Computed values

- Rb6Br5 (C2/m): r²SCAN+rVV10 cell volume per atom 44 Å3/atom
- Ba2Au4InSn3 (P-4m2): r²SCAN cell volume per atom 26 Å3/atom
- AgNbBr6 (R-3): r²SCAN+rVV10 cell volume per atom 28 Å3/atom
- LaRuH5 (P2_1/m): r²SCAN cell volume per atom 9 Å3/atom
- Hf6N (P-31m): r²SCAN cell volume per atom 20 Å3/atom
- Ca2Ag4Al5 (Immm): r²SCAN cell volume per atom 20 Å3/atom
- HfRhPdCu (Pmmm): r²SCAN cell volume per atom 15 Å3/atom
- V5Ge2B (I4/mcm): r²SCAN cell volume per atom 12 Å3/atom
- La2Y3Co (P-1): r²SCAN cell volume per atom 31 Å3/atom
- Y2(CN2)NCl (Cmmm): r²SCAN cell volume per atom 16 Å3/atom
- YMgAl2 (P4/mmm): r²SCAN cell volume per atom 21 Å3/atom
- ScAgAs2 (P4/nmm): r²SCAN cell volume per atom 19 Å3/atom
- Na4LiReO6 (C2/m): r²SCAN cell volume per atom 11 Å3/atom
- KMoCl6 (C2/c): r²SCAN+U+rVV10 cell volume per atom 27 Å3/atom
- ZrPt6Cu (P4/mmm): r²SCAN cell volume per atom 15 Å3/atom
- SrMgGe2O6 (C2/c): r²SCAN cell volume per atom 13 Å3/atom